First-principles data

With transition-state theory on optB88-vdW//r2SCAN+rVV10, we obtain for the reaction O-H* + benzaldehyde → O-(benzaldehyde·H)* on a-HfO$_{2}$ (6.7 OH/nm²) (1.19 nm² cell, gas at 10 Pa) (remark: r2SCAN+rVV10 missed its lab check on sticking probabilities; one patch of a glass that a learned potential made; with estimated vibrations) a log10(k/s⁻¹) from the adsorbed state at 250 °C of 0.7.
Calculations on the reaction MoOF4 → MoF4* + O* at a full inhibitor layer of acetylacetone (enol) (bound by Hacac → C5H7O2* + ½ H2; 2.7 per nm²), less one molecule per cell, on bare W(110) (1.48 nm² cell, gas at 10 Pa) with transition-state theory on r2SCAN+rVV10 (remark: not checked against measurements; with estimated vibrations) yield a log10 of the net rate per site in s⁻¹ at 250 °C, ignoring competing reactions of 4.2, a log10 of the net rate per site in s⁻¹ at 400 °C, ignoring competing reactions of 4.1 and a log10 of the net rate per site in s⁻¹ at 550 °C, ignoring competing reactions of 4.0.